| compound | functional | remark | reversible work per unit area to separate the interface into two free surfaces [J/m2] | work of adhesion (lesser of the work of separation and twice the metal surface energy) [J/m2] | equilibrium wetting angle θeq [°] |
|---|---|---|---|---|---|
| MgO (110)–Sb (0001) interface | r2SCAN+rVV10 | this method failed a lab check: a work of adhesion's change between two substrates | 0.560 | 0.557 | 31.4 |